First-principles data

| formula | space group | system | method | remark | result | experiment |
|---|---|---|---|---|---|---|
| Mn3AsCl2Br | Pm, #6 | biaxially strained by -1% in the (010) plane | PBEsol | - | net magnetic moment μ 2.06 μB per atom | - |
| WRuCoAl9 | R3 | - | PET-OMat-S (machine-learned potential) | - | average volume per atom 14.7 Å3/atom | - |
| CoAu4Cu5 | P3m1, #156 | - | PBEsol | - | net magnetic moment μ 0.18 μB per atom | - |
| Hf4GaO8 | F-43m, #216 | (001) biaxial strain, ε∥ = -1.5%, ε⊥ = 0 | r²SCAN+SOC | - | computed band gap Eg 0.00 eV | - |
| AuAl8 | I4/mmm | -0.75% biaxial strain in the (100) plane | MACE-MPA-0 (machine-learned potential) | - | average volume per atom 16.4 Å3/atom | - |
| MgPd2Ag | P4/mmm, #123 | - | MACE-MPA-0 (machine-learned potential) | without LO-TO splitting | highest optical phonon frequency at Γ 224 cm^-1 | - |
| Mg3Cd3Se5Te | P3m1 | - | HLE16 | - | electron band mass 0.24 m0 | - |
| Ta2AlC MAX phase | P63/mmc | at 10 GPa | r2SCAN | - | lattice parameter a 3.031 angstrom; unit-cell edge length c 13.72 angstrom; mass density 12.20 g/cm³; avg. NN distance rNN 2.314 angstrom; shortest C–neighbor distance in the first coordination shell 2.155 angstrom; longest C–neighbour distance in the first coordination sphere 2.155 angstrom | Ta2AlC (MAX phase, P63/mmc) at ambient pressure: a = 3.07, c = 13.8 Å; Ta2AlC (P63/mmc) at ambient pressure: density 11.46 g/cm³ |
| CaYPd5AsP | P4mm, #99 | - | MACE-MPA-0 (machine-learned potential) | - | C44 31.31 GPa; Poisson's ratio νH in the Hill approximation 0.371; isotropic aggregate VP 4.218 km s⁻¹; transverse acoustic velocity vT in polycrystalline form 1.913 km s⁻¹; θD from the mean sound velocity 247.0 K | - |
| In5Ga3Te4Se4 | P3m1, #156 | - | B1WC | - | computed minimum vertical band gap 0.703 eV | - |
| K2PdMg2Cl8 | C2/m, #12 | - | PBEsol | - | min. optical phonon freq. at Γ (imag. as negative) -94.35 cm^-1 | - |
| Ni3AgIn4 | Im-3m, #229 | +0.75% [001]/[110] shear strain | PET-OMAD-S (machine-learned potential) | - | elastic strain energy 0.135 meV per atom; tangential stress 0.368 GPa | - |